crystal & symmetry & functional & calculated energy band gap [eV] \\
\hline
ThPaSbTe & P4/nmm & HSE06 & 0.00 \\
CsWOF6 & Cm & HSE06 & 3.87 \\